* ordered Zr$_{0.5}$Ti$_{0.5}$O$_2$ (space group I$\bar{4}$m2), -1% (001) biaxial strain: PBEsol+D3(BJ)-ATM mean electron mass 0.73 electron masses